First-principles data

| compound | system | theory | remark | total energy minus that of the bulk rutile (P42/mnm) phase [meV per cation] |
|---|---|---|---|---|
| freestanding rutile-type TiO2 (P42/mnm) nanosheet with (101) faces and a thickness of 5 cation layers | bare | PBEsol on r2SCAN+rVV10 geometries | not checked against measurements; these methods wrongly put other TiO2 phases below rutile | 366.9 |